Calculated properties

(11-20) CuPt-type InGaAs2 surface, 8.3 Å film | r2SCAN+D4 (remark: doubtful: it includes the strain energy of another functional's geometry) | surface energy: 0.7 J/m²
(11-20) rhombohedral dititanium nitride surface (R-3m, rhombohedral), 4.5 Å film | DFT-PBE (remark: doubtful: it includes the strain energy of another functional's geometry) | surface energy: 2.6 J/m²
(1 0 0) tetragonal BaZnPF surface (P4/nmm, tetragonal), 4.2 Å film | vdW-DF2 | surface energy: 0.7 J/m²
(0 0 1) FeSi-type cobalt monosilicide surface, 11.0 Å film | DFT-PBEsol | surface energy: 2.3 J/m²
θ-Al2Cu (I4/mcm), (100) surface, 9.1 Å film | PET-OMat-S (machine-learned potential) | surface energy: 1.2 J/m²
(11-20) rhombohedral Pb3Sn2S2Se3 surface (R-3m, rhombohedral), 6.4 Å film | DFT-PBEsol (remark: doubtful: it includes the strain energy of another functional's geometry) | surface energy: 0.6 J/m²
(0 0 1) monoclinic Sr2HfZrO6 surface (P21/c, monoclinic), 5.9 Å film | DFT-PBE | surface energy: 1.0 J/m²
(0 1 0) orthorhombic BiVN2F2 surface (Cmmm, orthorhombic), 7.5 Å film | DFT (LDA) (remark: doubtful: it includes the strain energy of another functional's geometry) | surface energy: 0.3 J/m²
(0 0 1) S-MgCuAl2 surface, 14.1 Å film | DFT-PBE (remark: doubtful: it includes the strain energy of another functional's geometry) | surface energy: 1.4 J/m²
(0 1 0) monoclinic Si2GeN4 surface (P21/m, monoclinic), 5.9 Å film | revPBE (remark: doubtful: it includes the strain energy of another functional's geometry) | surface energy: 2.2 J/m²
(10-10) hexagonal PtTe surface (P63/mmc, hexagonal), 7.3 Å film | PET-OMat-S (machine-learned potential) | surface energy: 0.3 J/m²
(1 1 0) cubic cadmium oxide surface (F-43m, cubic), 10.8 Å film | rSCAN (remark: doubtful: it includes the strain energy of another functional's geometry) | surface energy: 0.9 J/m² [observed: CdO (Fm-3m): mean surface energy = 0.5 J/m² (rough surface enthalpy from heat of dissolution of powder, heat of solution calorimetry)]
GeSiO4 (Cmmm), (010) surface, 15.3 Å film | DFT-PBE (remark: doubtful: it includes the strain energy of another functional's geometry) | surface energy: 0.9 J/m²
(1 0 1) tetragonal CaCo2As2 surface (I4/mmm, tetragonal), 7.4 Å film | DFT-PBEsol | surface energy: 1.2 J/m²
TiNbAlC (P-6m2), (11-20) surface, 4.6 Å film | PET-OMAD-S (machine-learned potential) | surface energy: 2.7 J/m²
(0 1 0) orthorhombic PtNiSi2 surface (Pmc21, orthorhombic), 17.6 Å film | PET-OMat-S (machine-learned potential) | surface energy: 1.8 J/m²
(11-20) rhombohedral AuAg surface (R-3m, rhombohedral), 8.8 Å film | PW91 (remark: doubtful: it includes the strain energy of another functional's geometry) | surface energy: 0.9 J/m²
(0001) alpha-gallium(III) oxide surface (R-3c, rhombohedral), 6.7 Å film | AM05 (remark: doubtful: it includes the strain energy of another functional's geometry) | surface energy: 1.0 J/m²
C49 TiSi2 (Cmcm), (001) surface, 5.3 Å film | DFT-PBE | surface energy: 1.8 J/m²
(11-20) rhombohedral Sn2CGe surface (R3m, rhombohedral), 5.9 Å film | DFT-PBE (remark: doubtful: it includes the strain energy of another functional's geometry) | surface energy: 0.3 J/m²
(1 0 0) tetragonal indium surface (I4/mmm, tetragonal), 6.7 Å film | DFT (LDA) (remark: doubtful: it includes the strain energy of another functional's geometry) | surface energy: 0.6 J/m² [observed: In (I4/mmm): mean surface energy = 0.63 J/m² (generally measured just below melting point)]
InGaS3 (R3c), (11-20) surface, 9.5 Å film | MACE-MPA-0+D3(BJ) (machine-learned potential) | surface energy: 0.6 J/m²
Nb2RhGa (Pmmm), (110) surface, 6.9 Å film | DFT-PBEsol | surface energy: 2.0 J/m²
(1 1 1) L12 PtNi3 surface (Pm-3m, cubic), 8.3 Å film | SevenNet-l3i5 (machine-learned potential) | surface energy: 1.9 J/m²
(1 0 0) monoclinic magnesium titanate surface (C2/m, monoclinic), 19.0 Å film | PBE+U (remark: doubtful: it includes the strain energy of another functional's geometry) | surface energy: 0.3 J/m²
(1 1 0) monoclinic indium monotelluride surface (C2/m, monoclinic), 16.6 Å film | LDA (VWN) (remark: doubtful: it includes the strain energy of another functional's geometry) | surface energy: 0.4 J/m²
(0 1 0) monoclinic Pb3Se2Te surface (C2/c, monoclinic), 13.2 Å film | AM05 (remark: doubtful: it includes the strain energy of another functional's geometry) | surface energy: 0.3 J/m²
(11-20) trigonal ScAlN2 surface (P3m1, trigonal), 10.0 Å film | DFT-PBE (remark: doubtful: it includes the strain energy of another functional's geometry) | surface energy: 1.5 J/m²
(0 1 0) monoclinic GST surface (Cm, monoclinic), 9.0 Å film | DFT-PBE (remark: doubtful: it includes the strain energy of another functional's geometry) | surface energy: 0.1 J/m²
(1 1 0) tetragonal Li3Cl2I surface (I4/mmm, tetragonal), 13.7 Å film | DFT-PBEsol | surface energy: 0.0 J/m²
In2AlSb2As (P3m1), (11-20) surface, 11.1 Å film | PBE+D3(BJ) (remark: doubtful: it includes the strain energy of another functional's geometry) | surface energy: 0.6 J/m²
ScCoTe (F-43m), (110) surface, 6.3 Å film | DFT-PBEsol | surface energy: 1.4 J/m²